Simulation summary

r²SCAN run on F segregated at the Σ7 (321)[-111] symmetric tilt grain boundary in fcc Ir, areal solute density 1/0.83 nm⁻² (remark: only its sign was checked against measurements) finished: Rice-Wang embrittlement energy per solute atom, signed negative for embrittlers and positive for cohesion enhancers, solute at its lowest-energy site on either fracture surface = -3.28 eV, W_sep(segregated) − W_sep(clean), solute at the lowest-energy site on either fracture surface = -0.63 J/m²
RPBE run on Co substituting for Si at the (112)[1-10] symmetric tilt grain boundary in C11b MoSi2, one solute atom per 0.82 nm² (remark: not checked against measurements) finished: Rice-Wang embrittlement energy per solute atom, signed negative for embrittlers and positive for cohesion enhancers, solute at its lowest-energy site on either fracture surface = 0.39 eV
RPBE run on Cl substituting for Cu at the (101)[010] symmetric tilt grain boundary in θ-CuAl2, one solute atom per 0.92 nm² (remark: not checked against measurements; a lower structure of the clean boundary exists) finished: change in ideal work of separation per segregant atom, Rice-Wang thermodynamic model, segregant remaining at its as-fractured site (negative if embrittling) = -2.48 eV
RPBE run on hydrogen at the Σ19 (116)[1-10] symmetric tilt boundary of body-centered cubic Mo, areal solute density 1/0.61 nm⁻² (remark: only its sign in r2SCAN was checked against measurements) finished: Rice-Wang embrittlement energy per solute atom, signed negative for embrittlers and positive for cohesion enhancers, solute at its lowest-energy site on either fracture surface = -0.36 eV
GGA-PBEsol run on B at the coincidence interface of Rh(111) with N-terminated WC-type TaN(0001), one solute atom per 1.00 nm², matched at 16:13 surface cells, rotated by 13.9°, TaN strained by 1.5% and 1.5% (remark: the same calculation in r2SCAN missed its lab check; an idealized interface, with no sites tried inside the TaN; the fracture surfaces are metastable) finished: Rice-Wang change in cleavage work per impurity atom (negative when embrittling), impurity left on the TaN side of the cleaved interface = -1.08 eV
r²SCAN run on Cl substituting for Mo at the coincidence interface of tetragonal MoSi2(110) with Ti(0001), A = 0.71 nm² per solute, coincidence lattice of 4:9 surface meshes, azimuthal rotation 0.1°, Ti strained by 2.8% and 2.5% (remark: this method missed its lab check; an idealized interface, with no sites tried inside the Ti; the conductor would break within itself first) finished: Rice-Wang change in cleavage work per impurity atom (negative when embrittling), impurity left on the MoSi2 side of the cleaved interface = -2.27 eV, solute effect on work of separation, ΔW_sep per unit area, solute on the MoSi2 cleavage surface = -0.51 J/m²
r²SCAN run on Cu replacing Si at the (110) twin boundary in NiSi with the MnP structure, areal solute density 1/0.68 nm⁻² (remark: not checked against measurements; the fracture surfaces are metastable) finished: Rice-Wang embrittlement energy per solute atom, signed negative for embrittlers and positive for cohesion enhancers, solute at its lowest-energy site on either fracture surface = 0.41 eV, W_sep(segregated) − W_sep(clean), solute at the lowest-energy site on either fracture surface = 0.10 J/m², free surface segregation energy E_seg (bulk NiSi substitutional reference, solute in its lowest-energy site on either fracture surface, exothermic negative) = -0.26 eV
GGA-PBEsol run on interfacial Zn in the Ru(0001)/Ti-TiN(111) coincidence interface (Ti-terminated TiN), 1 solute per 1.01 nm², 16:13 surface unit cell match, twist angle 13.9°, TiN strain 0.3% and 0.3% (remark: the same calculation in r2SCAN missed its lab check; an idealized interface, with no sites tried inside the TiN; the conductor would break within itself first) finished: Rice-Wang change in cleavage work per impurity atom (negative when embrittling), impurity left on the TiN side of the cleaved interface = -0.27 eV
r²SCAN run on F at the coincidence interface of Mo(110) with Ta-terminated WC-type TaN(0001), one solute atom per 1.05 nm², matched at 15:14 surface cells, rotated by 0.4°, TaN strained by 1.4% and -0.7% (remark: this method missed its lab check; an idealized interface, with no sites tried inside the TaN; the host has moments that may be an artifact) finished: Rice-Wang ΔW_sep per solute, solute retained on the cleaved Mo surface (< 0 embrittling) = -3.38 eV, solute-induced change in work of separation, with the solute on the Mo side after fracture = -0.51 J/m²
GGA-PBEsol run on substitutional Cl on the Al site at the Al3Sc(111)/Ti(0001) coincidence interface, A = 0.87 nm² per solute, coincidence lattice of 1:4 surface meshes, azimuthal rotation 0°, Ti strained by -1.6% and -1.6% (remark: the same calculation in r2SCAN missed its lab check; an idealized interface, with no sites tried inside the Ti; the conductor would break within itself first) finished: Rice-Wang change in cleavage work per impurity atom (negative when embrittling), impurity left on the Al3Sc side of the cleaved interface = -1.65 eV
r²SCAN run on S solute at the Σ3 (111)[1-10] STGB in fcc Cu, areal solute density 1/0.66 nm⁻² (remark: only its sign was checked against measurements) finished: change in ideal work of separation per segregant atom, Rice-Wang thermodynamic model, segregant remaining at its as-fractured site (negative if embrittling) = -1.54 eV, change in work of separation per unit area (solute left in its as-cleaved position) = -0.37 J/m²
GGA-PBEsol run on Ti at the coincidence interface of Cu(111) with N-terminated TiN(111), one solute atom per 0.66 nm², matched at 4:3 surface cells, rotated by 30°, TiN strained by -2.4% and -2.4% (remark: the same calculation in r2SCAN missed its lab check; an idealized interface, with no sites tried inside the TiN; the two sides sheared, so it depends on the coverage) finished: Rice-Wang ΔW_sep per solute, solute retained on the cleaved Cu surface (< 0 embrittling) = 2.73 eV
r²SCAN run on Co at the coincidence interface of Cu(111) with bcc Ta(110), one solute atom per 0.78 nm², matched at 14:10 surface cells, rotated by 10.2°, Ta strained by 3.1% and -2.7% (remark: this method missed its lab check; an idealized interface, with no sites tried inside the Ta; the conductor would break within itself first) finished: Rice-Wang ΔW_sep per solute, solute retained on the cleaved Ta surface (< 0 embrittling) = 0.01 eV, solute-induced change in work of separation, with the solute on the Ta side after fracture = 0.00 J/m²
GGA-PBEsol run on chlorine segregated at the Cu(111)∥Ru(0001) coincidence interface, A = 0.72 nm² per solute, coincidence lattice of 13:12 surface meshes, azimuthal rotation 16.1°, Ru strained by -2.7% and -2.7% (remark: the same calculation in r2SCAN missed its lab check; an idealized interface, with no sites tried inside the Ru; the conductor would break within itself first) finished: Rice-Wang ΔW_sep per solute, solute retained on the cleaved Ru surface (< 0 embrittling) = -3.52 eV
RPBE+D4 run on C at the coincidence interface of Rh(111) with two sheets of graphene, 1 solute atom/0.81 nm², supercell matching 13:16 surface cells, rotation θ = 13.9°, ε(graphene) = -1.6%, -1.6% (remark: the same calculation in r2SCAN missed its lab check; an idealized interface, with no sites tried inside the graphene) finished: Rice-Wang ΔW_sep per solute, solute retained on the cleaved Rh surface (< 0 embrittling) = -0.32 eV
r2SCAN+rVV10 run on O at the Cu(111)/h-BN interface (coherent, 2 BN layers), 1 solute per 0.66 nm², 1:1 surface unit cell match, twist angle 0°, BN strain 0.7% and 0.7% (remark: the same calculation in r2SCAN missed its lab check; an idealized interface, with no sites tried inside the BN; includes a transfer of charge that parted faces wouldn't have) finished: Rice-Wang change in cleavage work per impurity atom (negative when embrittling), impurity left on the BN side of the cleaved interface = 3.17 eV, solute effect on work of separation, ΔW_sep per unit area, solute on the BN cleavage surface = 0.77 J/m²
r²SCAN run on O at a Σ = 7 (321)[-111] symmetric tilt boundary in BCC W, areal solute density 1/0.94 nm⁻² (remark: only its sign was checked against measurements) finished: change in ideal work of separation per segregant atom, Rice-Wang thermodynamic model, segregant remaining at its as-fractured site (negative if embrittling) = -2.46 eV, change in work of separation per unit area (solute left in its as-cleaved position) = -0.42 J/m²
r²SCAN run on Ti solute at the (11-21)[1-100] symmetrical tilt grain boundary in hcp Ru, areal solute density 1/0.84 nm⁻² (remark: only its sign was checked against measurements; the host has moments that may be an artifact) finished: change in ideal work of separation per segregant atom, Rice-Wang thermodynamic model, segregant remaining at its as-fractured site (negative if embrittling) = -0.10 eV, change in work of separation per unit area (solute left in its as-cleaved position) = -0.02 J/m²
GGA-PBEsol run on rhenium at the Mo(110)//bcc Ta(110) coincidence interphase boundary, A = 0.63 nm² per solute, coincidence lattice of 9:8 surface meshes, azimuthal rotation 19.5°, Ta strained by 1.1% and 1.1% (remark: the same calculation in r2SCAN missed its lab check; an idealized interface, with no sites tried inside the Ta; an atom of the conductor has entered the other material) finished: Rice-Wang ΔW_sep per solute, solute retained on the cleaved Ta surface (< 0 embrittling) = 0.40 eV
r²SCAN run on chlorine segregated at the Cu(111)∥Ti(0001) coincidence interface, A = 0.66 nm² per solute, coincidence lattice of 4:3 surface meshes, azimuthal rotation 30°, Ti strained by -0.6% and -0.6% (remark: this method missed its lab check; an idealized interface, with no sites tried inside the Ti; a lower, rearranged form isn't counted; the conductor would break within itself first) finished: Rice-Wang ΔW_sep per solute, solute retained on the cleaved Cu surface (< 0 embrittling) = -2.47 eV, solute-induced change in work of separation, with the solute on the Cu side after fracture = -0.60 J/m²
RPBE run on manganese at the coincidence-lattice interface of rhodium (111) with the (0001) face of β-phase Si3N4, 1 solute per 1.56 nm², 25:3 surface unit cell match, twist angle 30°, Si3N4 strain 2% and 2% (remark: the same calculation in r2SCAN missed its lab check; an idealized interface, with no sites tried inside the Si3N4) finished: Rice-Wang ΔW_sep per solute, solute retained on the cleaved Rh surface (< 0 embrittling) = 0.19 eV
RPBE run on sulfur segregated at the Mo(110)∥Ru(0001) coincidence interface, A = 1.05 nm² per solute, coincidence lattice of 15:16 surface meshes, azimuthal rotation 24.7°, Ru strained by 3% and 0.9% (remark: the same calculation in r2SCAN missed its lab check; an idealized interface, with no sites tried inside the Ru) finished: Rice-Wang ΔW_sep per solute, solute retained on the cleaved Ru surface (< 0 embrittling) = -2.76 eV
GGA-PBEsol run on O at the coherent interface of Rh(111) with Ru(0001), one solute atom per 0.75 nm², matched at 1:1 surface cells, rotated by 0°, Ru strained by -0.6% and -0.6% (remark: the same calculation in r2SCAN missed its lab check; an idealized interface, with no sites tried inside the Ru; the conductor would break within itself first) finished: Rice-Wang ΔW_sep per solute, solute retained on the cleaved Ru surface (< 0 embrittling) = -4.16 eV
RPBE run on P at the coincidence interface of Mo(110) with Ti-terminated TiN(111), one solute atom per 0.98 nm², matched at 14:13 surface cells, rotated by 0.8°, TiN strained by 0.2% and -2.7% (remark: the same calculation in r2SCAN missed its lab check; an idealized interface, with no sites tried inside the TiN) finished: Rice-Wang change in cleavage work per impurity atom (negative when embrittling), impurity left on the TiN side of the cleaved interface = -1.40 eV